Simulation summary

Within AFQMC, Ba2MgH6 (P-3m1) is found to have a cohesion energy of 2.729 eV atom⁻¹. Within PET-OMAD-S (machine-learned potential), CsKPdGe2 (P-6m2) (-1% biaxial strain parallel to (10-10)) is found to have an average volume per atom of 40.1 Å3/atom.